Calculated properties

a shorted capacitor of wurtzite Zn0.67Mg0.33O (0001) between Ir-ended IrAl(001) electrodes, 8 cation planes thick, ordered alloy with zigzag chains of the rarer cation, CsCl-type IrAl strained to fit the film, abrupt single-domain model, at the interface that the polarization points away from
functional: r²SCAN+rVV10
remark: not checked against measurements; the electrode is strained by up to 6.2%
number of contacts per unit area between film O and electrode Ir atoms: 12.2 per nm²
shortest O(film)–Ir(electrode) distance: 2.08 Å
avg. contact length, film O to electrode Ir: 2.16 Å
number of contacts per unit area between film Zn and electrode Ir atoms: 9.8 per nm²
shortest Zn(film)–Ir(electrode) distance: 2.74 Å
avg. contact length, film Zn to electrode Ir: 2.98 Å